LAK on r²SCAN geometries run on amorphous multicomponent oxide with In, Ga and Zn cations in a mole ratio of 1:1:4, O atom (bonded to 1 In, 1 Ga and 2 Zn; 3.47 Å from the defect) at interstitial H (charge -1; as a hydroxyl; nearest metals Zn at 2.2 Å, Zn at 2.7 Å, In at 2.7 Å, Zn at 2.7 Å and Zn at 2.8 Å) (remark: such values missed their lab check; a learned potential made the glass; it may ionize in a larger cell; metals trap two of the electrons, and in HSE06 such forms are almost never as stable as charge +1) finished: electric quadrupole coupling constant C_Q of the O-17 nucleus = 2.22 MHz
LAK + Boltzmann transport with a constant mean free path run on Zr5InPb3 [P6_3/mcm, No. 193], structure optimized with r2SCAN (remark: the same calculation in r2SCAN missed its lab check; so anisotropic that a polycrystal's value can lie far from the mean) finished: single-band carrier concentration at 295 K from the absolute value of the mean RH = 1.78 ×10²² cm⁻³, Hall mobility at 295 K divided by the mean free path in nm = 1.42 cm²/(V s)
harmonic transition-state theory on r²SCAN+rVV10//rev-vdW-DF2 run on the reaction BH2N(C(CH3)(NCH3))(CH3)* → BHN(C(CH3)(NCH3))(CH3)* + H* on Rh(111) (remark: the same calculation in rev-vdW-DF2 missed its lab check on barriers; the slab's lower magnetic state isn't used) finished: 200 °C forward rate constant, log10(k/s⁻¹) = 13.0, 300 °C forward rate constant, log10(k/s⁻¹) = 13.1, 400 °C forward rate constant, log10(k/s⁻¹) = 13.1, log10 of the backward rate constant in site⁻¹ s⁻¹ at 300 °C and unit coverages = 11.2, log10 of the reactive sticking probability at 300 °C = 0.0
RPBE-D3//r²SCAN+rVV10 run on iPrOH adsorbed on α-cristobalite SiO2(101) with 4.9 Si-CH3 per nm², molecular adsorption, coverage 0.61 nm⁻² (remark: not checked against measurements) finished: energy of adsorption, negative when adsorption is favorable = -0.44 eV
RPBE on r²SCAN geometries run on titanium disilicide (TiSi2) [Fddd, No. 70], Si-site Ta (Ta_Si) (remark: not checked against measurements) finished: Ta impurity formation energy, referenced to bulk Ta and bulk Si = 1.48 eV
transition-state theory on r²SCAN+rVV10 (no better than guessing on published processes) run on bare W(110) vs. methylated a-SiO2 as a SiOCH model (2.8 nm⁻² Si-CH3, 1.4 nm⁻² OH), initial uptake of WCl5 with no inhibitor, precursor pressure of 10 Pa (remark: this method missed its lab check on sticking probabilities; first steps on ideal surfaces, not a film's selectivity; one patch of a glass that a learned potential made; the slab may have a lower form; this approach missed its lab check on selectivity; uptake on W(110) may be too high) finished: log10 of the uptake selectivity for W(110) over SiOCH (ratio of rates) at 250 °C = 2.3, log10 of the uptake selectivity for W(110) over SiOCH (ratio of rates) at 400 °C = 2.9, log10 of the uptake selectivity for W(110) over SiOCH (ratio of rates) at 550 °C = 3.2
RPBE//rev-vdW-DF2 run on Ti(NH)F4* → Ti(NH)F3* + F* on N/Ti-terminated TiN(100) (remark: this method puts whole depositions too far uphill) finished: ΔrE for separately adsorbed species = 0.04 eV
PBE0-D3(BJ)//ωB97X-D3(BJ) run on gaseous SnCl3(NEt2), name: trichloro(diethylamido)tin (remark: not checked against measurements; the ion is at best metastable) finished: AIE = 7.96 eV
ωB97M-V without VV10//ωB97X-D3(BJ) run on gaseous MoCp2(NH2)2, name: diamidobis(cyclopentadienyl)molybdenum (remark: not checked against measurements) finished: mean static electronic polarizability volume α′ = 23.8 Å^3
ωB97M-V//PBE0-D3(BJ) run on the gas-phase reaction GeH2(AsH3) → GeH2 + AsH3 (remark: not checked against measurements) finished: BDE at 298 K = 61.5 kJ mol⁻¹, Gibbs energy change on reaction at 298 K and 1 bar = 23 kJ mol⁻¹, Gibbs energy change on reaction at 500 K and 1 bar = -3 kJ mol⁻¹, Gibbs energy change on reaction at 700 K and 1 bar = -27 kJ mol⁻¹
HSE06 on r²SCAN geometries run on amorphous InZnO_x (In/Zn = 1/3), Zn atom (bonded to 4 O; 1.88 Å from the defect) at an O vacancy (charge +2; the missing O was bonded to 1 In and 3 Zn; nearest metals Zn at 1.9 Å, In at 2.6 Å, Zn at 2.7 Å, Zn at 2.7 Å and Zn at 3.1 Å) (remark: such values missed their lab check; a learned potential made the glass; the sign means little, as η is near 1) finished: ⁶⁷Zn NMR quadrupolar coupling parameter C_Q = -12.6 MHz
ωB97M-V//ωB97X-D3(BJ) run on reaction MgH(OH)⁺(g, rearranged) → Mg(OH)(g) + H⁺(g) (remark: not checked against measurements) finished: ΔE of dissociation at 0 K = 9.21 eV
PBEsol on HSE06 geometries run on beta-gallium oxide, O-site N (N_O), defect charge +2, S = 1/2, O position (3 × Ga, d_avg = 1.91 Å), ~C1 point symmetry finished: N↑ − N↓ summed over all Ga atoms = 0.02 electrons, N↑ − N↓ summed over all N atoms = 0.62 electrons, N↑ − N↓ summed over all O atoms = 0.36 electrons
r²SCAN-D4//ωB97X-D3(BJ) run on gas-phase dissociative electron attachment e⁻ + 2-C4F6 → CF3CCCF2⁻ + F, parent molecule: hexafluoro-2-butyne (remark: not checked against measurements) finished: thermochemical threshold Eth(0 K) = 2.58 eV
HSE06 on r²SCAN geometries run on low-density amorphous InGaZnO4 (5.53 g/cm³), In atom (bonded to 5 O at 2.10 to 2.22 Å), pristine, quenched model 8 (remark: such values missed their lab check, which had only other elements; a learned potential made the glass) finished: ¹¹⁵In NMR quadrupolar coupling parameter C_Q = -158 MHz
r²SCAN+rVV10 run on hydrogenated amorphous silicon carbonitride (SiCN:H) with 39% H (modelled as Si36N22C28H54), reaction Si-H + HBr → Si-Br + H2 of one molecule with one Si-H bond, at one 1.5 Å bond picked for a low transition state, with the attacked Si bonded to 1 H, 1 N and 2 C, and the leaving H to 1 Si, with the molecule beside it, before it reacts (remark: the glass is a bond-switching model) finished: net Bader charge of the silicon atom under attack = 2.83 e, Bader effective charge of the departing H atom = -0.64 e, net Bader charge on the reacting molecule's Br = -0.28 e, net Bader charge on the transferring H = 0.21 e
harmonic transition-state theory on RPBE//rev-vdW-DF2 run on reaction CH3N(CH2)CHCN(CH3)CH3* + O* → CH3N(CH)CHCN(CH3)CH3* + OH* on the Co(0001) surface finished: log10 of the forward rate constant in s⁻¹ at 200 °C, per site at unit coverages = 0.3, log10 of the forward rate constant in s⁻¹ at 300 °C, per site at unit coverages = 2.5, log10 of the forward rate constant in s⁻¹ at 400 °C, per site at unit coverages = 4.1, log10 of the backward rate constant in site⁻¹ s⁻¹ at 300 °C and unit coverages = 4.0
HSE06 on r²SCAN+rVV10 geometries run on strontium-doped ZrO2, monoclinic P21/c polymorph, 3.12% cation-site substitution, 1.56% of O sites vacant as compensation, on a (111) polar-phase template at +2% epitaxial strain, in its own energetically favored orientation, one Zr31SrO63 quasirandom configuration (remark: not checked against measurements) finished: theoretical energy gap (counting any defect levels) = 5.1 eV
r²SCAN on r²SCAN+rVV10 geometries run on hydroxylated monoclinic HfO2(-111), with 2.3 terminal OH and 2.3 bridging OH per nm², O atom (in C8H21HfN2O; bonded to H and Hf, and to Hf of the surface; donating an H bond to O) of the adsorbed product of the step O-Hf(NEt2)3* + H2O → O-Hf(NEt2)2(OH)* + HNEt2 (earlier: Hf(NEt2)4 binds at O-H and loses NEt2 as HNEt2), coverage 0.76 per nm² (remark: the product may have lower forms) finished: ground-state q_Bader(O) = -1.34 e, final-state partial charge on O from Bader analysis, including the charge of the core hole = -0.83 e, Bader electron gain ΔN of the adsorbate in response to core ionization (overestimates the transferred charge) = 0.22
ωB97M-V//PBE0-D3(BJ) run on gaseous Co(CO)3(NO) (remark: spin-contaminated) finished: spin multiplicity (2S + 1) of the lowest-energy spin state = 1
ωB97M-V/C-PCM//B3LYP-D4 run on oxidation by aqueous H2O2 of the Si-Si bond at a (100)-like Si(OH)2-Si edge site of the H-terminated Si10 cage model of silicon, 3 additional explicit waters, etchant concentration 1 mol L⁻¹, via a stepwise oxidation mechanism, not the lowest route located (remark: this method missed its lab check) finished: ΔG‡ at 25 °C (maximum rise in G from the reactants or any prior minimum) = 92.1 kJ mol⁻¹
r²SCAN+rVV10 run on amorphous SiBCN containing 8 atomic percent hydrogen (modeled as Si28B24N54C8H10), one NH3 molecule (remark: not checked against measurements; the glass is a bond-switching model; for the intact gas, which may also react with the glass; in some cells counted from a lower form of the glass) finished: E_sol (most stable site, vs. free gas, < 0 if bound, median of 5 cells) = -1.41 eV, E_sol + ΔZPE (lowest-energy site, free-gas reference, negative if bound, median of 5 cells) = -1.25 eV
r²SCAN-D4//ωB97X-D3(BJ) run on SiH(OH)⁺ + OH + 2e⁻ channel in electron ionization of gas-phase SiH(OH)2 (remark: not checked against measurements) finished: thermochemical threshold Eth(0 K) = 12.63 eV
r2SCAN meta-GGA run on N occupying the oxygen site in amorphous 4:1:1 In-Ga-Zn oxide, fourfold O site in the pristine host with Ga at 1.98 Å and In at 2.11, 2.23 and 2.43 Å, EF = EC, ½N2 and ½O2 as references (remark: a learned potential made the glass; not checked against measurements, and a related check on crystals missed; a single hole may be bound too weakly; one site in one model) finished: E_form, charge state 0 = 5.00 eV